[r²SCAN+rVV10] clean Si(111)-2×2 adatom surface, reaction PH2C(CH3)3(g) → PH2* + C(CH3)3* (dissociative adsorption; PH2 goes to the Si rest atom and C(CH3)3 to the Si adatom) at an adatom and the nearest rest atom (bare Si and bare Si), 1.54 nm² cell: P–Si distance for the bond formed in the reaction, in the product = 2.27 Å, C–Si distance for the bond formed in the reaction, in the product = 1.91 Å